## monoclinic (P21/c) HfO2 with Al on 3.12% of cation sites and H on 1.56% of anion sites, stress-free, one quasi-random Hf31AlO63H cell
DFT-HSE06 results
remark: not checked against measurements
average ion-clamped dielectric constant ε∞: 4.23

## alpha-cristobalite SiO2 (101) surface carrying 4.9 × 10¹⁴ single silanols/cm², band of the O-H stretch of weakly hydrogen-bonded OH bonded to Si (the lower in wavenumber of 2 such; 2 modes per cell) at the reacting site before the step O-H* + SiMe2(NMe2)2 → O-SiMe(NMe2)2* + CH4, 1.6 nm² cell
r²SCAN+rVV10 results
mean bond length ⟨r⟩ of the stretching bonds: 0.968 Å
interatomic force constant along the bond axis, from the Cartesian Hessian: 47.1 eV/Å²
H···O H-bond distance: 2.30 Å

## Al2O3/GaN(0001) with C_Ga near the interface, 3.3 Å into the GaN from interface 1, the Ga face, (0001), of GaN against Al2O3
DFT-r2SCAN results
remark: one site in one model; a metastable level in HSE06; includes a wider rearrangement of the stack; involves a charge at which the stack's own anions bond to each other; an unsure charge correction; the same calculation in HSE06 missed its lab check
+3/+2 trap level above the GaN valence band edge: 1.58 eV

## SiH2Cl adsorbed on Ni-terminated δ-Ni2Si(100) (axes b < a < c) precovered with 22.9 Ni per nm², 1.05 nm² cell
rev-vdW-DF2 results
remark: this method missed its lab check on clean surfaces
ΔEf (vs. SiH4(g), HCl(g), H2(g)): -3.20 eV
change in adsorption energy relative to the clean surface (positive = weaker binding): -0.50 eV

## GaN (gallium nitride), B_{Ga}-As_{N} pair, net spin 1 μB at charge +1 and 0 μB at charge 0
DD-r²SCAN results
remark: such values missed their lab check
spectral width of the emission at T = 0 K (e⁻ capture, initial q = +1): 0.51 eV

## aqueous-phase scission of the Si–Si bond in SiF3-SiF3 (a molecular model of silicon) by HF, 3 further explicit waters, etchant at 1 mol/L, associative path
PBE0-D3(BJ)/SMD//B3LYP-D4 results
remark: this method missed its lab check; rough, as its top isn't a saddle
activation free energy at 25 °C (largest rise from the reactants or any earlier minimum): 74.0 kJ/mol
log10 of the reaction rate per bond in 1/s from the Eyring equation at 25 °C with 1 M etchant: -0.2

## homogeneous gas-phase conversion of TaI5 to Ta(N(CH3)2)I4 by ligand exchange with Al(N(CH3)2)3 releasing Al(N(CH3)2)2I
PBE0-D3(BJ)//ωB97X-D3(BJ) results
remark: not checked against measurements
reaction enthalpy ΔHr (298 K): -82.5 kJ/mol

## added K atom in a-Ru70Ta30, relaxed from the largest voids, mean over sites
DFT-r2SCAN results
remark: a learned potential made the glass
Bader charge of K at its equilibrium site: 0.53 e
volume enclosed by the zero-flux surfaces around K at its equilibrium site: 13.4 Å3
magnetic moment of K at its equilibrium site: 0 Bohr magnetons
d_min(K–X) at rest, X = any neighbouring atom: 2.69 Å